orthorhombic intermetallic TaW2Ga (space group Ama2)
functional: SCAN
remark: doubtful: it includes the strain energy of another functional's geometry
formation energy: -0.06 eV/atom

orthorhombic intermetallic Ru3CoAgAl4 (space group Fmm2), (001)-plane biaxial strain: +2.4%
functional: SevenNet-l3i5 (machine-learned potential)
volume: 14.4 Å³/atom